Simulation summary

formula  symmetry  case  functional  result
Zr3GeC  Cmcm  spin-orbit: if heavy  DFT-r2SCAN  phonon-limited resistivity along the most conductive direction at 300 K 18.26 μΩ cm; ρ_max/ρ_min over crystal directions 2.75; r2SCAN Ziman electron-phonon resistivity at 77 K, SOC-corrected where applicable 3.93 μΩ cm; temperature coefficient of the phonon-limited resistivity at 300 K (r2SCAN, with any spin-orbit correction) 0.388 % per K; τ_Drude (300 K, r2SCAN, SOC-corrected where applicable) 10.8 fs; plasma frequency (r2SCAN, with any SOC correction) 3.83 eV
NiAlSi  F-43m  -  DFT-PBEsol  phonon-limited resistivity along the most conductive direction at 300 K 6.51 μΩ cm; ρ_max/ρ_min over crystal directions 1.00; ρ_ph(77 K) from Ziman's resistivity formula 0.59 μΩ cm; phonon-limited TCR at 300 K 0.409 % per K; Drude relaxation time at 300 K 14.1 fs; plasma frequency (PBEsol) 7.29 eV
scandium monogermanide (ScGe)  Cmcm  spin-orbit: if heavy  DFT-r2SCAN  phonon-limited resistivity along the most conductive direction at 300 K 10.93 μΩ cm; ρ_max/ρ_min over crystal directions 5.73; r2SCAN Ziman electron-phonon resistivity at 77 K, SOC-corrected where applicable 2.67 μΩ cm; temperature coefficient of the phonon-limited resistivity at 300 K (r2SCAN, with any spin-orbit correction) 0.377 % per K; τ_Drude (300 K, r2SCAN, SOC-corrected where applicable) 14.2 fs; plasma frequency (r2SCAN, with any SOC correction) 3.98 eV
titanium silver carbide Ti2Ag5C  P-3m1  spin-orbit: if heavy  DFT-r2SCAN  phonon-limited resistivity along the most conductive direction at 300 K 12.49 μΩ cm; ρ_max/ρ_min over crystal directions 3.90; r2SCAN Ziman electron-phonon resistivity at 77 K, SOC-corrected where applicable 2.39 μΩ cm; temperature coefficient of the phonon-limited resistivity at 300 K (r2SCAN, with any spin-orbit correction) 0.395 % per K; τ_Drude (300 K, r2SCAN, SOC-corrected where applicable) 16.8 fs; plasma frequency (r2SCAN, with any SOC correction) 4.19 eV
ScSe  P63/mmc  spin-orbit: if heavy  DFT-r2SCAN  phonon-limited resistivity along the most conductive direction at 300 K 54.09 μΩ cm; ρ_max/ρ_min over crystal directions 2.39; r2SCAN Ziman electron-phonon resistivity at 77 K, SOC-corrected where applicable 9.57 μΩ cm; temperature coefficient of the phonon-limited resistivity at 300 K (r2SCAN, with any spin-orbit correction) 0.367 % per K; τ_Drude (300 K, r2SCAN, SOC-corrected where applicable) 11.5 fs; plasma frequency (r2SCAN, with any SOC correction) 2.51 eV
vanadium chromium boride VCrB2  Amm2  spin-orbit: if heavy  DFT-r2SCAN  phonon-limited resistivity along the most conductive direction at 300 K 12.76 μΩ cm; ρ_max/ρ_min over crystal directions 1.71; r2SCAN Ziman electron-phonon resistivity at 77 K, SOC-corrected where applicable 0.66 μΩ cm; temperature coefficient of the phonon-limited resistivity at 300 K (r2SCAN, with any spin-orbit correction) 0.474 % per K; τ_Drude (300 K, r2SCAN, SOC-corrected where applicable) 12.8 fs; plasma frequency (r2SCAN, with any SOC correction) 4.99 eV
calcium scandium nitride Ca4Sc3N5  R-3m  spin-orbit: if heavy  DFT-r2SCAN  phonon-limited resistivity along the most conductive direction at 300 K 4.06 μΩ cm; ρ_max/ρ_min over crystal directions 208.88; r2SCAN Ziman electron-phonon resistivity at 77 K, SOC-corrected where applicable 0.41 μΩ cm; temperature coefficient of the phonon-limited resistivity at 300 K (r2SCAN, with any spin-orbit correction) 0.441 % per K; τ_Drude (300 K, r2SCAN, SOC-corrected where applicable) 139.7 fs; plasma frequency (r2SCAN, with any SOC correction) 2.40 eV
cesium potassium chloride CsKCl  R3m  spin-orbit: if heavy  DFT-r2SCAN  phonon-limited resistivity along the most conductive direction at 300 K 10.72 μΩ cm; ρ_max/ρ_min over crystal directions 96.31; r2SCAN Ziman electron-phonon resistivity at 77 K, SOC-corrected where applicable 3.53 μΩ cm; temperature coefficient of the phonon-limited resistivity at 300 K (r2SCAN, with any spin-orbit correction) 0.341 % per K; τ_Drude (300 K, r2SCAN, SOC-corrected where applicable) 64.2 fs; plasma frequency (r2SCAN, with any SOC correction) 2.18 eV
WC-type VN  P-6m2  spin-orbit: if heavy  DFT-r2SCAN  phonon-limited resistivity along the most conductive direction at 300 K 19.39 μΩ cm; ρ_max/ρ_min over crystal directions 1.10; r2SCAN Ziman electron-phonon resistivity at 77 K, SOC-corrected where applicable 0.64 μΩ cm; temperature coefficient of the phonon-limited resistivity at 300 K (r2SCAN, with any spin-orbit correction) 0.578 % per K; τ_Drude (300 K, r2SCAN, SOC-corrected where applicable) 94.9 fs; plasma frequency (r2SCAN, with any SOC correction) 1.61 eV
intermetallic Fe3Pt  Fm-3m  -  DFT-PBEsol  phonon-limited resistivity along the most conductive direction at 300 K 3.67 μΩ cm; mean spin polarisation of the phonon-limited current 92 %; unsigned mean current spin polarisation with phonon scattering alone 92 %; maximum current spin polarization in any direction (electron–phonon scattering only) 92 %
CaLa2Si2S2  R-3m  -  DFT-r2SCAN  phonon-limited resistivity along the most conductive direction at 300 K 24.57 μΩ cm
calcium platinum gold boride CaPt2AuB  P4mm  -  DFT-PBEsol  phonon-limited resistivity along the most conductive direction at 300 K 7.18 μΩ cm; ρ_max/ρ_min over crystal directions 1.04; ρ_ph(77 K) from Ziman's resistivity formula 1.29 μΩ cm; phonon-limited TCR at 300 K 0.381 % per K; Drude relaxation time at 300 K 37.5 fs; plasma frequency (PBEsol) 4.21 eV
strontium zirconium nitride SrZr2N3  P-3m1  -  DFT-r2SCAN  phonon-limited resistivity along the most conductive direction at 300 K 34.29 μΩ cm; ρ_max/ρ_min over crystal directions 1.57; phonon-limited resistivity at 77 K from the Ziman formula (r2SCAN) 3.43 μΩ cm; temperature coefficient of the phonon-limited resistivity at 300 K in r2SCAN 0.432 % per K; r2SCAN Drude scattering time τ at 300 K 6.6 fs; Drude plasma frequency calculated with r2SCAN 4.36 eV
Ti2GeN  P63/mmc  spin-orbit: if heavy  DFT-r2SCAN  phonon-limited resistivity along the most conductive direction at 300 K 15.18 μΩ cm; ρ_max/ρ_min over crystal directions 2.72; r2SCAN Ziman electron-phonon resistivity at 77 K, SOC-corrected where applicable 1.99 μΩ cm; temperature coefficient of the phonon-limited resistivity at 300 K (r2SCAN, with any spin-orbit correction) 0.417 % per K; τ_Drude (300 K, r2SCAN, SOC-corrected where applicable) 9.4 fs; plasma frequency (r2SCAN, with any SOC correction) 5.20 eV
nickel zinc germanide Ni2ZnGe  Fm-3m  -  DFT-PBEsol  phonon-limited resistivity along the most conductive direction at 300 K 17.57 μΩ cm; ρ_max/ρ_min over crystal directions 1.00; ρ_ph(77 K) from Ziman's resistivity formula 3.68 μΩ cm; phonon-limited TCR at 300 K 0.345 % per K; Drude relaxation time at 300 K 6.1 fs; plasma frequency (PBEsol) 6.78 eV
rubidium oxide Rb3O  C2/m  spin-orbit: if heavy  DFT-r2SCAN  phonon-limited resistivity along the most conductive direction at 300 K 15.03 μΩ cm; ρ_max/ρ_min over crystal directions 4.37; r2SCAN Ziman electron-phonon resistivity at 77 K, SOC-corrected where applicable 5.77 μΩ cm; temperature coefficient of the phonon-limited resistivity at 300 K (r2SCAN, with any spin-orbit correction) 0.351 % per K; τ_Drude (300 K, r2SCAN, SOC-corrected where applicable) 40.8 fs; plasma frequency (r2SCAN, with any SOC correction) 2.06 eV
intermetallic Ni3In2Ga  P6/mmm  -  DFT-r2SCAN  phonon-limited resistivity along the most conductive direction at 300 K 3.07 μΩ cm; ρ_max/ρ_min over crystal directions 8.50; phonon-limited resistivity at 77 K from the Ziman formula (r2SCAN) 1.13 μΩ cm; temperature coefficient of the phonon-limited resistivity at 300 K in r2SCAN 0.363 % per K; r2SCAN Drude scattering time τ at 300 K 24.3 fs; Drude plasma frequency calculated with r2SCAN 5.19 eV
Sc2SiSe  Cmcm  spin-orbit: if heavy  DFT-r2SCAN  phonon-limited resistivity along the most conductive direction at 300 K 21.30 μΩ cm; ρ_max/ρ_min over crystal directions 3.32; r2SCAN Ziman electron-phonon resistivity at 77 K, SOC-corrected where applicable 3.68 μΩ cm; temperature coefficient of the phonon-limited resistivity at 300 K (r2SCAN, with any spin-orbit correction) 0.387 % per K; τ_Drude (300 K, r2SCAN, SOC-corrected where applicable) 16.3 fs; plasma frequency (r2SCAN, with any SOC correction) 3.00 eV
intermetallic LiRu9Pd2  P-6m2  spin-orbit: if heavy  DFT-r2SCAN  phonon-limited resistivity along the most conductive direction at 300 K 9.77 μΩ cm; ρ_max/ρ_min over crystal directions 4.63; r2SCAN Ziman electron-phonon resistivity at 77 K, SOC-corrected where applicable 1.54 μΩ cm; temperature coefficient of the phonon-limited resistivity at 300 K (r2SCAN, with any spin-orbit correction) 0.378 % per K; τ_Drude (300 K, r2SCAN, SOC-corrected where applicable) 9.1 fs; plasma frequency (r2SCAN, with any SOC correction) 6.37 eV
intermetallic Fe2CoRh  Fm-3m  -  DFT-PBEsol  phonon-limited resistivity along the most conductive direction at 300 K 3.92 μΩ cm; mean spin polarisation of the phonon-limited current 94 %; unsigned mean current spin polarisation with phonon scattering alone 94 %; maximum current spin polarization in any direction (electron–phonon scattering only) 94 %
intermetallic Co5Pt4  Fm-3m  -  DFT-PBEsol  phonon-limited resistivity along the most conductive direction at 300 K 12.42 μΩ cm; mean spin polarisation of the phonon-limited current 91 %; unsigned mean current spin polarisation with phonon scattering alone 91 %; maximum current spin polarization in any direction (electron–phonon scattering only) 91 %
Hf2TlC MAX phase  -  -  DFT-PBEsol  phonon-limited resistivity along the most conductive direction at 300 K 8.16 μΩ cm; ρ_max/ρ_min over crystal directions 5.86; ρ_ph(77 K) from Ziman's resistivity formula 1.82 μΩ cm; phonon-limited TCR at 300 K 0.383 % per K; Drude relaxation time at 300 K 26.1 fs; plasma frequency (PBEsol) 4.08 eV
MoN  P-6m2  spin-orbit: if heavy  DFT-r2SCAN  phonon-limited resistivity along the most conductive direction at 300 K 16.68 μΩ cm; ρ_max/ρ_min over crystal directions 6.69; r2SCAN Ziman electron-phonon resistivity at 77 K, SOC-corrected where applicable 2.69 μΩ cm; temperature coefficient of the phonon-limited resistivity at 300 K (r2SCAN, with any spin-orbit correction) 0.407 % per K; τ_Drude (300 K, r2SCAN, SOC-corrected where applicable) 5.5 fs; plasma frequency (r2SCAN, with any SOC correction) 6.17 eV
Sc3B3N  P-3m1  -  DFT-PBEsol  phonon-limited resistivity along the most conductive direction at 300 K 11.19 μΩ cm; ρ_max/ρ_min over crystal directions 9.42; ρ_ph(77 K) from Ziman's resistivity formula 0.47 μΩ cm; phonon-limited TCR at 300 K 0.530 % per K; Drude relaxation time at 300 K 24.0 fs; plasma frequency (PBEsol) 3.58 eV